[PBEsol] Cu2Al3, thin film exposing the (0001) face, roughly 10 Å in thickness, outermost Al sites occupied by Ir: work function = 4.79 eV
[PBEsol] TiNbRu2(1 1 0) slab (Fm-3m), thickness t = 4.4 Å: work function = 4.42 eV
[PBEsol] D019 Ni3Sn(0001) slab, thickness t = 6.3 Å: work function = 4.81 eV
[HSE06] niobium tetratelluride(1 1 0) slab (P4/mcc), thickness t = 9.2 Å (remark: doubtful: the step to a band edge, which was taken from another method's bands, may not hold here): work function = 4.00 eV